DFT results

compound & space group & system & functional & remark & result \\
\hline
Fe-Pd-Pt compound Fe₃Pd₃Pt₂ & Pmmm & on the lattice of Fe3Pd3Ni2 & GGA-PBEsol & - & mean distance to the nearest neighbour 2.559 Å; mean distance from the Pt site to its 12 nearest neighbours 2.605 Å \\
VPt₃Se₆Te₂ & P3m1 & +2% uniaxial strain along [11-20], other dimensions held & r2SCAN+D3(BJ) & doubtful: the cells may differ in a second way, such as a distortion that only some of them made, so their differences needn't come from the stated change & density of states within about 0.4 eV of the Fermi level 0.348 states/eV per atom \\
Al₈P₇As & Fmm2 & - & GGA-PBEsol & - & longitudinal speed of sound in a polycrystal 7.556 km/s; transverse speed of sound in a polycrystal 4.208 km/s; elastic Debye temperature 507.6 K \\
CuAgCdSnSe₂Te₂ & P1 & - & r²SCAN & - & energy of formation -0.35 eV per atom \\
Pt-Cu-In compound PtCu₆In & P6̄m2 & - & PET-OMat-S (machine-learned potential) & - & elastic constant C11 136.3 GPa; elastic constant C12 162.4 GPa; elastic constant C13 97.99 GPa; elastic constant C33 218.4 GPa; elastic constant C44 26.63 GPa \\
hafnium niobium vanadium nitride (Hf₂NbVN₄) & P1̄ & P-1 order with 60% unlike pairs & PBEsol+SOC & doubtful: it includes the strain energy of another functional's geometry & energy of formation -1.52 eV per atom \\
Cs₄Tl₄Te₄SeS & P1̄ & -2.25% biaxial strain in the (001) plane, other dimensions held & HSE & - & calculated band gap 0.00 eV \\
Sr-Al-Bi compound SrAlBi₂ & P4/mmm & - & r2SCAN+SOC & - & energy of formation -0.30 eV per atom \\
Sr2BO3Br & P321 & - & MACE-MPA-0 (machine-learned potential) & without LO-TO splitting & top optical phonon 1199 cm⁻¹ \\
La-Y-Mn-Sn compound La₂YMn₄Sn₄ & Immm & - & r²SCAN & not the ground state; doubtful: it includes the strain energy of another functional's geometry & energy of formation -0.47 eV per atom \\
tantalum niobium vanadium nitride (TaNb₂VN₄) & Pmm2 & +1% biaxial strain in the (001) plane & r²SCAN & - & volume 10.5 Å³ per atom \\
2H-TaS2 & P63/mmc & +0.5% biaxial strain in the (0001) plane & r2SCAN+D3(BJ) & - & density of states within about 0.2 eV of the Fermi level 0.773 states/eV per atom; energy relative to the unstrained cell 0.883 meV/atom; mean in-plane stress, positive in tension 1.350 GPa \\
Cs2Rb2HgSb2 & R-3m & - & HLE16 & - & mean electron mass 0.51 electron masses \\
C₆H₄F₄Cl₂N₂ & P1̄ & - & rVV10 & doubtful & mean electron mass 4.39 electron masses \\
Sc-Ag-Ni-Cd compound Sc₄AgNi₂Cd & R3̄m & - & GGA-PBEsol & without LO-TO splitting & top optical phonon 235 cm⁻¹ \\
niobium tin sulfide (NbSn₂S₆) & R3̄ & - & MS1 & doubtful: it includes the strain energy of another functional's geometry & energy of formation -0.53 eV per atom \\
Lu₂SSe₂ & C2 & - & GGA-PBEsol & doubtful: it relaxed to a cell whose proportions differ from the given one's by over 8% & volume 25.4 Å³ per atom \\
C₆H₆N₂O₂Te & P1̄ & - & r2SCAN+D4+SOC & - & hole mass (harmonic mean over directions) 2.245 m_e \\
platinum indium germanide (Pt₅InGe) & P4/mmm & -1.5% biaxial strain in the (001) plane & GGA-PBEsol & - & density of states within about 0.2 eV of the Fermi level 0.425 states/eV per atom; energy relative to the unstrained cell 6.698 meV/atom; mean in-plane stress, positive in tension -4.569 GPa \\
CdSrPBr & R3m & - & GGA-PBEsol & - & energy of formation -1.11 eV per atom \\
Fe-Ir-Zn-Sn compound FeIr₄Zn₂Sn & P4/mmm & - & GGA-PBEsol & - & lowest optical phonon at the zone centre (negative if imaginary) 73.88 cm⁻¹ \\
Y₄SeO₂ & R3̄m & +1% biaxial strain in the (11-20) plane, other dimensions held & GGA-PBEsol & - & density of states within about 0.2 eV of the Fermi level 0.541 states/eV per atom; energy relative to the unstrained cell 2.612 meV/atom; mean in-plane stress, positive in tension 2.184 GPa \\
mercury cadmium oxide (Hg₂Cd₃O₅) & R3m & - & GGA-PBEsol & - & volume 16.9 Å³ per atom \\
scrutinyite (lead dioxide) & - & at 6 GPa & r²SCAN & - & longest distance from O to its first shell of neighbours 2.230 Å; change in volume -4.780 % \\
calcium zirconium tin oxide (Ca₂ZrSnO₆) & Pm & - & SevenNet-l3i5 (machine-learned potential) & - & shear modulus (Hill average) 43.42 GPa; Young's modulus (Hill average) 115.8 GPa; Poisson's ratio (Hill average) 0.333; longitudinal speed of sound in a polycrystal 6.219 km/s; transverse speed of sound in a polycrystal 3.109 km/s; elastic Debye temperature 428.1 K \\
tungsten titanium molybdenum telluride (W₂TiMoTe₈) & P3m1 & -1.6% uniaxial strain along [1-100] & mBEEF & - & density of states within about 0.4 eV of the Fermi level 0.266 states/eV per atom \\
Ru3Ni5 & Cmmm & on the lattice of Fe3Ni5 & PBEsol+DMFT & - & largest lasting moment of a d shell in the paramagnet 0.222 μB; largest instantaneous moment of a d shell 1.547 μB; mass enhancement of the quasiparticles 1.443 \\
Ta-W-Co-Al compound TaWCo₃Al₃ & Pmm2 & - & GGA-PBEsol & - & volume 13.2 Å³ per atom \\
PtSbSe & Pmn2₁ & - & GGA-PBEsol & - & volume 22.1 Å³ per atom \\
W₂Pb₂S₅Se₃ & P3m1 & on the lattice of W2Sn2S5Se3 & HSE & doubtful: a control may not isolate what it is meant to, or may not be quite as described & density of states within about 0.4 eV of the Fermi level 0.363 states/eV per atom \\
NbCo3NiAg & Cm & Cm order with 33% unlike pairs & HSE & doubtful: it includes the strain energy of another functional's geometry & energy of formation 0.05 eV per atom \\
CI₃F₃Si & C2/m & at 3 GPa & r2SCAN+D3(BJ)+SOC & - & hole mass (harmonic mean over directions) 1.301 m_e \\